At the r2SCAN+U level, NiMn2F6 [R3] shows a ρ of 3.88 g/cm^3.
According to r2SCAN+rVV10, AlSiS [R3̄m] has a formation energy of -0.68 eV per atom.
At the Boltzmann equation in r2SCAN level, CsNbMoTe₄ [Pbcm] (temperature: 300) shows a directionally averaged lattice thermal conductivity κL at 300 K from the r2SCAN phonon BTE of 1.96 W m⁻¹ K⁻¹, a κ_lat along the lowest-conductivity axis (T = 300 K, BTE, r²SCAN) of 0.52 W m⁻¹ K⁻¹, a ratio of maximum to minimum directional lattice thermal conductivity at 300 K from the Boltzmann transport equation with the r2SCAN functional of 5.47, an average relative linewidth ⟨Γ/ω⟩ at 300 K from the r2SCAN phonon Boltzmann equation of 1.10 % and a relative coherence contribution to the lattice thermal conductivity at 300 K (BTE, r2SCAN) of 4.00 %.
When Gd2O3 (C2/m) is measured, the density is 8.298 g/cm³ (monoclinic). According to r2SCAN, B-Gd₂O₃ has a ρ of 8.32 g/cm^3, an energy above the convex hull of competing phases of 21 meV per atom and a cohesive energy of the solid of 7.01 eV per atom.